Calculated properties

r²SCAN gives ordered In$_{0.2}$Ga$_{0.4}$Al$_{0.4}$Sb (11$\bar{2}$0) (R3m, no. 160) (8.9 Å film) a theoretical E$_{g}$^dir of 1.257 eV.

r²SCAN gives ordered Ca$_{3}$Si$_{0.5}$Ge$_{0.5}$N (Fm$\bar{3}$m, no. 225) a transverse wave speed c$_{T}$ in a polycrystalline solid of 3.863 km/s and a Debye characteristic temperature from elastic data of 454.7 K.

GGA-PBEsol predicts that CoLiO4 (Cmmm) has a total magnetic moment per atom of 0.03 μ_B/atom.

rev-vdW-DF2 predicts that a sheet of GeSb2Te4 (R3m) (1 layer) (remark: doubtful) has a CBM depth below vacuum of 4.94 eV.